DFT results

Task: estimate the HSEsol result for CaCoNiGe2 (calcium cobalt nickel germanide) (I-4m2).
Answer: calculated band gap 0.00 eV

Q: What does DFT (PBEsol) give for OSc2Si (R-3m)?
A: The calculated band gap is 0.00 eV.

Q: What does HSE06 hybrid DFT give for Nb3W2Mo4 intermetallic (P-3m1)?
A: The calculated band gap is 0.00 eV.

Task: estimate the DFT (PBEsol) result for BaHgI2O2Pb (Cm) (remark: doubtful: two programs disagree under PBEsol).
Answer: mean electron mass 0.67 electron masses